Computed values

Within HSE06 (partly with r2SCAN force constants) + T-matrix and Boltzmann transport, Al-site Be in zincblende AlAs (charge -1, no free-carrier scattering, 1e20 defects/cm³) (remark: the same calculation in r2SCAN missed its lab check on dopants that give free carriers) is found to have a lattice thermal conductivity at 300 K (with only the defect's mass change) of 88.5 W/(m K).
Within PBEsol ΔSCF on r2SCAN+rVV10 geometries, an O atom (bonded to C and Si, and to Ir of the surface; one of 2 alike) of intact adsorbed Si(OEt)4 on clean Ir(111) surface (coverage 0.98 per nm²) (remark: its lab check passed, but had no case like this) is found to have a core-level O 1s binding energy (from the Fermi level, calibrated to one measured line) of 532.27 eV.